Formula  Method  Remark  k_terrace per path for hopping (T = 25 °C) [s⁻¹]  k_terrace per path for hopping (T = 100 °C) [s⁻¹]  k_terrace per path for hopping (T = 250 °C) [s⁻¹]  k_terrace per path for hopping (T = 400 °C) [s⁻¹]
single Ir adatom at an A-type step on Ir(111) with Mg in every other edge site  transition-state theory on RPBE with r2SCAN+rVV10's prefactor  the same calculation in r2SCAN+rVV10 missed its lab check on barriers; the adatom is metastable, as it's lower once it enters or rearranges the surface; the added element's arrangement is assumed  2700  180000  2e+07  2.8e+08
a single Mo adatom at a close-packed step of Rh(100)  transition-state theory on RPBE with PBEsol's prefactor  the same calculation in r2SCAN+rVV10 missed its lab check on barriers  1.8e-09  3.3e-05  2.3  1100